Simulation summary

Within DFT (PBEsol), an ultrathin sheet of NaAgBi2Cl8 is found to have an avg. NN distance r_NN of 2.698 angstrom, an out-of-plane distance between the outermost atoms of 3.217 angstrom, a lattice parameter a of 8.020 angstrom, an average nearest-neighbor distance around Ag (CN = 6) of 2.785 angstrom and an average nearest-neighbor distance around Na (CN = 6) of 2.829 angstrom.